Q: What does HISS give for SrTiSi2O7 (space group Cmcm) (-0.75% uniaxial strain along [001])?
A: The theoretical minimum direct band gap is 6.945 eV, the strain energy per atom is 0.608 meV atom⁻¹ and the axial stress under uniaxial loading (tensile positive) is -2.097 GPa.

Q: What does AM05 give for Sr2Ca2Zn2P2BiSb (space group Cm) (remark: doubtful: the gap is so narrow that the bands may be crossed or inverted)?
A: The theoretical minimum direct band gap is 0.101 eV.

Task: estimate the PBEsol on HSE06 bands + SOC result for BaRbAs (space group F-43m, cubic).
Answer: electron mobility (directional average, 300 K) 142.6 cm² V⁻¹ s⁻¹

Task: estimate the SevenNet-0 (machine-learned potential) result for InTi7N2 (space group Fm-3m, cubic) (remark: without LO-TO splitting).
Answer: maximum zone-center phonon frequency (no LO-TO splitting) 456 cm⁻¹

Q: What does MS-PBEl give for Cu3ZnO4 (space group Pmm2, orthorhombic) (remark: doubtful: it includes the strain energy of another functional's geometry)?
A: The ΔHf is -0.60 eV per atom.

Q: What does r²SCAN+D4 give for CaSr2BaS4 (space group Cmmm, orthorhombic)?
A: The average ε∞ is 4.418 and the zero-frequency electronic refractive index (directional average) is 2.102.

Task: estimate the PET-OMat-S (machine-learned potential) result for hexagonal Mn3Ge (space group P63/mmc).
Answer: atomic volume 11.8 Å3/atom

Q: What does PBEsol+DMFT give for MnS (space group I-4m2, tetragonal)?
A: The theoretical band gap Eg is 2.44 eV.

Task: estimate the r2SCAN result for AlB2-type MnB2 (+1.12% shear, axes [0001] and [11-20]).
Answer: total magnetic moment per atom 0.00 Bohr magnetons per atom
Experiment gives unstrained MnB2 (AlB2 type, P6/mmm) a saturation moment per atom of 0.0833 μB (bulk magnetic measurements).

Q: What does GAM give for AlCuS2 (space group P63/mmc, hexagonal)?
A: The lowest zone-center optical phonon frequency (negative if imaginary) is 28.11 cm⁻¹, the average ε∞ is 6.124 and the zero-frequency electronic refractive index (directional average) is 2.475.
When AlCuS2 (chalcopyrite, I-42d) is measured, the refractive index is 2.4.

Task: estimate the PET-OMAD-S (machine-learned potential) result for Ir2SrAs2 (space group I4/mmm, tetragonal).
Answer: ΔHf -0.58 eV per atom

Task: estimate the r2SCAN result for ZrSc2Ba3O9 (space group P-3m1, trigonal) ((11-20) in-plane biaxial strain of +3%).
Answer: unit-cell parameter a 6.022 Å, unit cell dimension c 7.483 Å, volumetric mass density 5.353 g cm⁻³, nearest-neighbor distance averaged over all atoms 2.267 Å, shortest center-to-vertex distance in the Sc coordination polyhedron 2.105 Å and longest Sc bond length in the first coordination shell 2.183 Å